Calculated properties

r2SCAN+rVV10 gives amorphous boron-carbon-nitrogen (66 at.% B, 8 at.% C and 26 at.% N, 3.087 g/cm3) (remark: a learned potential made the glass; the glass is under strong stress; this method failed its lab check; its conductivities tend to be low) a Allen-Feldman thermal conductivity (100 K) of 0.490 W/(m K), a Allen-Feldman thermal conductivity (150 K) of 0.967 W/(m K), a Allen-Feldman thermal conductivity (200 K) of 1.45 W/(m K), a Allen-Feldman thermal conductivity (250 K) of 1.87 W/(m K), a Allen-Feldman thermal conductivity (400 K) of 2.73 W/(m K) and a Allen-Feldman thermal conductivity (500 K) of 3.06 W/(m K).

r2SCAN+rVV10 predicts that amorphous Zn-Sn-Ge-Al-O (cation ratio Zn:Sn:Ge:Al = 42:27:18:13) (remark: a learned potential made the glass; this method failed its lab check; its conductivities tend to be low) has a Allen-Feldman thermal conductivity (600 K) of 0.890 W/(m K).